First-principles data

Compound, Case, Theory, Remark, "Average formation energy per adsorbate at a coverage of 0.7 nm⁻², relative to bulk Ti and gas-phase CH4 and H2 [eV]", "Average formation energy per adsorbate at a coverage of 2.2 nm⁻², relative to bulk Ti and gas-phase CH4 and H2 [eV]", "Average formation energy per adsorbate at a coverage of 2.9 nm⁻², relative to bulk Ti and gas-phase CH4 and H2 [eV]", "Average formation energy per adsorbate at a coverage of 3.7 nm⁻², relative to bulk Ti and gas-phase CH4 and H2 [eV]", "Average formation energy per adsorbate at a coverage of 4.4 nm⁻², relative to bulk Ti and gas-phase CH4 and H2 [eV]"
adlayer of TiCp on Al-terminated γ-TiAl(110), 1.37 nm² of surface per periodic cell, optB88-vdW//rev-vdW-DF2, not checked against measurements, 3.73, 3.69, 3.66, 4.06, 4.40